[harmonic transition-state theory on optB88-vdW//rev-vdW-DF2] reaction cyclo[C(CH(CH3)2)CH(O)CHC(CH3)CHCH]* → cymene* + O* on Ru(0001), cymene: p-cymene (remark: the same calculation in rev-vdW-DF2 missed its lab check on barriers): decadic logarithm of the forward rate coefficient in s⁻¹ at 200 °C = 7.7, decadic logarithm of the forward rate coefficient in s⁻¹ at 300 °C = 8.7, decadic logarithm of the forward rate coefficient in s⁻¹ at 400 °C = 9.4, log10 of the site-normalized backward rate constant in s⁻¹ at unit coverages, 300 °C = -4.5
[harmonic transition-state theory on rev-vdW-DF2] dissociation of adsorbed CH2NH2 into adsorbed CH2NH and H on Mo(111) (remark: this method missed its lab check on barriers): decadic logarithm of the forward rate coefficient in s⁻¹ at 200 °C = 6.1, decadic logarithm of the forward rate coefficient in s⁻¹ at 300 °C = 7.3, decadic logarithm of the forward rate coefficient in s⁻¹ at 400 °C = 8.2, log10 of the site-normalized backward rate constant in s⁻¹ at unit coverages, 300 °C = 0.9